## reduced-density amorphous InGaZnO4 (ρ = 5.24 g cm⁻³), O atom (bonded to 3 In; 3.32 Å from the defect) at an O vacancy (charge 0; the missing O was bonded to 1 In and 2 Zn; nearest metals Zn at 1.6 Å, In at 1.8 Å, Zn at 2.1 Å, Zn at 3.8 Å and In at 4.0 Å)
r²SCAN results
remark: not checked against measurements; a learned potential made the glass; with the core hole its sign may differ
initial-state O 1s binding-energy shift (relative to its element's mean in the defect-free film): -0.45 eV
initial-state O 1s binding-energy shift (relative to the same atom without the defect): -0.07 eV

## rutile TiO2 with 1 Mg for Ti and 1 O vacancy in 16 formula units, lowest arrangement found, stress-free, space group Cm
HSE06 on r2SCAN+rVV10 geometries results
remark: not checked against measurements
calculated band gap: 3.55 eV

## freestanding ZrO2 membrane with (110) faces and 8 cation layers, derived from the monoclinic P21/c polymorph, bare slab subjected to a biaxial strain of +1.5%
r2SCAN+rVV10 results
remark: not checked against measurements; the k-mesh can miss a band edge
electron affinity (from the bulk band edge, mean of both faces): 1.94 eV

## EtSH adsorbed on amorphous SiO2 with 4.1 F per nm², coverage 0.69 per nm², intact
RPBE-D3//r2SCAN+rVV10 results
remark: not checked against measurements; one small patch, and a learned potential made the glass; the surface is metastable, as it has a lower form
adsorption energy (negative if bound): -0.44 eV

## (111) surface of rhodium carrying 1.0 Br per nm² on the terrace, etch step *RhBr + *Br → RhBr2(g) (the Rh is an adatom, and takes Br from the terrace), surface area of 0.99 nm² per cell
r2SCAN+rVV10 results
remark: r2SCAN+rVV10's magnetism here may be an artefact; the saddle may be that of another motion
Bader charge of the reacting Br atom at the transition state: -0.31 e

## amorphous mixed oxide of indium, gallium and zinc in the atomic proportions 1:1:4, Zn atom (bonded to 5 O at 1.95 to 2.22 Å), pristine, quenched model 2
LAK on r2SCAN geometries results
remark: such values missed their lab check; a learned potential made the glass
quadrupole coupling C_Q of ⁶⁷Zn: -11.6 MHz

## hydrogen-passivated silicon (111) surface, reaction SnCl4(g) + H* → SnCl3* + HCl(g) (exchange with a surface group; the two bonds swap partners) at a surface Si atom, in-plane supercell area of 1.15 nm²
HSE06-D3(BJ)//r2SCAN+rVV10 with a ωB97M-V cluster correction results
remark: not checked against measurements; other bonds change too
activation barrier (from the adsorbed state): 2.01 eV
transition-state energy (relative to the separated reactants): 1.57 eV
reverse barrier (from the adsorbed products): 2.18 eV
overall barrier (largest rise from any state to a later one, desorption included): 2.01 eV

## reaction of [Ni(H2O)6]²⁺ with C3H10N2 in water to give [Ni(C3H10N2)(H2O)4]²⁺ and 2 H2O, ligand, in any protonation state: 1,3-diaminopropane
ωB97M-V/C-PCM//B3LYP-D4 with no outer waters results
remark: the same calculation in ωB97M-V/SMD missed its lab check
log10 of the binding constant at 25 °C: 15.6